Calculated properties

- clean Cu(111), surface Cu atom (bonded to 9 Cu, and to Cl and Al of the adsorbate; 0.1 Å above the adsorbate-free surface's top heavy atom; one of 2 alike) beside intact adsorbed AlCl3, θ = 1.14 nm⁻²: PBEsol ΔSCF on r²SCAN+rVV10 geometries (remark: its lab check passed, but had no case like this) binding energy of the Cu 2p3/2 photoemission line (zero at the Fermi level, calibrated using one measured line) 932.72 eV, binding energy offset of the copper 2p3/2 photoemission peak from the substrate's own peak -0.09 eV